hydroxylated monoclinic HfO$_2$ ($\bar{1}$11) facet with 2.3 terminal OH and 2.3 μ-OH groups per nm², C atom (bonded to 3 H and Si; C-Si 1.85 Å) of intact adsorbed SiMe2Cl2, coverage 0.76 per nm²; HSE06 ΔSCF on r2SCAN+rVV10 geometries (remark: not checked against measurements; partly dissociated, with a bond stretched by over 18%; at best metastable, as a reacted form is lower); core-level C 1s binding-energy shift (relative to C bonded to 3 H and Si in gaseous SiMe2Cl2): -1.21 eV